We ran PBEsol on Y₄AgAl₃ (No. 47) and found that its elastic Debye temperature is 310.0 K.
When ScIn₂N₃ (No. 156) (biaxial ε∥ = -1%, (0001) plane) is calculated with PBEsol, the volume is 14.9 Å³/atom.
We ran PBEsol+D3(BJ) on Sr₂Ca₂Zn₂Bi₃As (No. 8) (remark: doubtful: it includes the strain energy of another functional's geometry) and found that its formation energy is -0.78 eV/atom.
When Cs₂Sb₂STe₂Se (No. 1) is calculated with HSE06, the calculated band gap is 2.01 eV.
When HfSnO₄ (No. 65) (pressure: 2.5 GPa) is calculated with r2SCAN, the longest distance from O to its first shell of neighbours is 2.072 Å and the change in volume is -1.115 %.
We ran PBEsol on SrHfP2 (R-3m) and found that its elastic Debye temperature is 346.9 K.
When Al₃PAs₂ (No. 156) (biaxial ε∥ = +2.4%, (0001) plane) is calculated with LDA, the volume is 22.4 Å³/atom.
When kesterite Cu₂MnSnS₄ is calculated with PBEsol+DMFT (remark: not the ground state), the largest lasting moment of a d shell in the paramagnet is 4.370 μB and the largest instantaneous moment of a d shell is 4.426 μB.